At the PBEsol on HSE06 geometries level, the Y<sub>Hf</sub>–F<sub>O</sub> pair in o-HfO<sub>2</sub> (space group Pca2<sub>1</sub>, #29) (charge -1, spin 1/2, on the O site with 3 Hf at a mean 2.10 Å, about C1 symmetry, nucleus: Hf with 7 O at 2.06 to 2.22 Å, 3.38 Å from the atom with the most spin) (remark: this charge is never the stable one; the electron may be partly the host's own) shows a site spin magnetisation (Voronoi-cell integration) of 0.025 electrons. At the r2SCAN+rVV10 level, the band of the umbrella of CH3 bonded to Al (4 modes per cell) at the reacting site after the step O-SiMe3* + Al2Me6 → O-Al2Me5* + SiMe4 (earlier: SiMe3(NMe2) binds at O-H and loses NMe2 as HNMe2) on Q³ α-cristobalite SiO<sub>2</sub>(101) surface (4.9 SiOH nm⁻²) (cell area 1.6 nm²) (remark: not checked against measurements; the product may have lower forms) shows an infrared band strength per cell for out-of-plane polarisation of 31 km/mol. According to HSE06, interstitial hydrogen near the interface of amorphous SiO<sub>2</sub> on (-201) β-Ga<sub>2</sub>O<sub>3</sub> (5.2 Å into the β-Ga2O3 from interface 2, bonded to 1 O at charge +1, bonded to 2 Ga at charge -1) (remark: one site in one model; one charge is only metastable; the H stays a proton, with its electrons on the stack's own atoms; its depth differs with its charge; this method missed its lab check; includes rebonding) has a vertical level above valence band of β-Ga2O3 (charge 0 to +1) of 3.22 eV, an E<sub>rel</sub> (q: 0 → +1, after the vertical transition) of 1.48 eV and a ΔQ (+1/0) of 5.1 amu^½ Å. According to ωB97X-D3(BJ), the gas-phase ligand exchange Cu(P(CH3)3)(acac) + SiH3N(CH3)2 → Cu(N(CH3)2)(P(CH3)3) + SiH3OC(CH3)(CHC(CH3)(O)) (acac: acetylacetonate) has a reacting Cu-O bond length in reactant 1 of 1.99 Å, a Mayer bond index for the Cu-O bond that reacts in the first reactant of 0.83, a Hirshfeld charge of Cu in the first reactant of 0.29 e, a R_Si–N (reacting bond in reactant 2) of 1.72 Å, a MBO(Si–N) for the reacting bond in the second reactant of 1.11 and a Hirshfeld charge of the silicon atom in the second reactant of 0.34 e. At the transition-state theory on rev-vdW-DF2 with r2SCAN+rVV10's prefactor level, an individual In atom on an uncovered AlN(10-10) substrate (remark: the same calculation in r2SCAN+rVV10 missed its lab check on barriers; only a scale, as the barrier is under 3 kT) shows a rate constant k<sub>hop</sub>(100 °C) per path, easiest direction of 8.9e+10 s⁻¹, a rate constant k<sub>hop</sub>(250 °C) per path, easiest direction of 2e+11 s⁻¹ and a rate constant k<sub>hop</sub>(400 °C) per path, easiest direction of 3.2e+11 s⁻¹. According to DD-r2SCAN + one-dimensional multiphonon theory with HSE06 coupling, the point defect Mg<sub>Sn</sub> in rutile SnO<sub>2</sub> (space group P4<sub>2</sub>/mnm, #136) (total magnetic moment 2 μB for q = 0 and 1 μB for q = -1) (remark: the carrier changes its orbital on the way; from an extrapolated curve; other routes probably dominate; such values missed their lab check badly, and real capture can be far faster) has a direct multiphonon electron capture cross-section at 300 K, charge state 0 of 9.2e-22 cm². According to HSE06, Se on O's site in monoclinic ZrO2 (space group P21/c) (charge +1, spin 1/2, on the O site with 3 Zr at a mean 2.09 Å, about C1 symmetry, nucleus: O with 4 Zr at 2.18 to 2.28 Å, 2.85 Å from the atom with the most spin) (remark: this charge is never the stable one) has a smallest-magnitude principal value of the ¹⁷O hyperfine tensor of -15.8 MHz, a ¹⁷O HFC principal value A<sub>ii</sub> (second largest in magnitude) of -15.9 MHz, an oxygen-17 hyperfine interaction tensor eigenvalue farthest from zero of -42.2 MHz and a core-polarization contribution to the ¹⁷O isotropic hyperfine coupling constant of 7.18 MHz. At the LAK on r2SCAN geometries level, an O atom (bonded to 1 In, 2 Ga and 1 Zn; 3.58 Å from the defect) at an O vacancy (charge +2; the missing O was bonded to 2 Ga and 1 Zn; nearest metals Zn at 2.1 Å, Ga at 2.4 Å, Zn at 2.9 Å, Ga at 2.9 Å and In at 3.1 Å) in am-InGaZnO<sub>4</sub> (remark: such values missed their lab check; a learned potential made the glass) shows a ¹⁷O quadrupolar coupling constant C_Q of -1.94 MHz. At the PBEsol ΔSCF on r2SCAN+rVV10 geometries level, a C atom (bonded to 2 H, N and C; C-N 1.47 Å, C-C 1.52 Å) of intact adsorbed SiH3(NEt2) on Ir(111), with a quarter layer of O in fcc hollows (2×2) (coverage 0.98 per nm²) (remark: its lab check passed, but had no case like this; at best metastable, as a reacted form is lower) shows a C 1s core-level binding energy (CLBE, Fermi-level reference, aligned to one measured peak) of 285.64 eV. At the r2SCAN level, an O atom (of a hydroxyl; neighbours Ga at 1.89 Å (which has 4 O), Ga at 1.92 Å (4 O); H at 0.972 Å; 0.97 Å from the defect) at interstitial H (charge +1; as a hydroxyl; nearest metals Ga at 2.4 Å, Ga at 2.5 Å, Ga at 2.9 Å, Ga at 3.1 Å and Zn at 3.3 Å) in amorphous GaZnO_x (Ga/Zn = 5/1) (remark: not checked against measurements; a learned potential made the glass; without the cell's charged background, about 0.2 eV higher per unit of positive charge; with the core hole its sign may differ) shows an O 1s binding energy shift in the initial-state approximation, relative to the O mean in the pristine film of 1.31 eV and an initial-state chemical shift of the O 1s XPS binding energy from the same atom's defect-free value of 1.33 eV. According to r2SCAN ΔSCF, an In atom (with a share of the trapped electrons; neighbours O at 2.09, 2.12, 2.27 and 2.38 Å; nearest metal In at 3.05 Å; 1.94 Å from the defect) at an O vacancy holding one H (charge -1; as H on metal; the missing O was bonded to 4 In; nearest metals In at 1.9 Å, In at 2.2 Å, In at 2.4 Å, In at 2.4 Å and In at 3.4 Å) in am-In<sub>2</sub>O<sub>3</sub> (remark: not checked against measurements; a learned potential made the glass; it may ionize in a larger cell; metals trap two of the electrons, and in HSE06 such forms are almost never as stable as charge +1; includes a lasting rearrangement of the glass; without the cell's charged background, about 0.2 eV higher per unit of positive charge) has an In 3d core-level binding energy shift relative to the In average in the defect-free film of -0.73 eV. According to r2SCAN, a Ga atom (bonded to 4 O; 3.60 Å from the defect) at interstitial H (charge -1; as H on metal; nearest metals In at 1.9 Å, In at 2.0 Å, Zn at 2.5 Å, In at 3.0 Å and In at 3.6 Å) in non-crystalline In–Ga–Zn oxide with [In]:[Ga]:[Zn] = 10:1:1 (remark: not checked against measurements; a learned potential made the glass; usually not the lowest form at this charge; without the cell's charged background, about 0.2 eV higher per unit of positive charge; with the core hole its sign may differ) has a Ga 1s binding energy shift in the initial-state approximation, relative to the Ga mean in the pristine film of -0.19 eV and an initial-state chemical shift of the Ga 1s XPS binding energy from the same atom's defect-free value of -0.20 eV.